First-principles data

[r²SCAN] platinum aluminum silicide (Pt3AlSi5) (C2/c): Drude plasma energy ħΩ_p = 4.92 eV, Fermi-surface rms average of v_F = 10.1 ×10⁵ m/s, ρλ = 21.4 ×10⁻¹⁶ Ω m², ω_p,min = 4.73 eV, largest intraband plasma frequency = 5.02 eV, resistivity–mean free path product along the best axis = 20.7 ×10⁻¹⁶ Ω m²